We ran DFT (r2SCAN) on calcium copper germanide (Ca₂Cu₂Ge₃) (Cmcm, #63) and found that its ρλ along the worst axis is 34.2 ×10⁻¹⁶ Ω m².

We ran r2SCAN+rVV10 on bismuth chromium selenide (BiCrSe₂) (P2₁/m, #11) and found that its ρλ along the worst axis is 574 ×10⁻¹⁶ Ω m².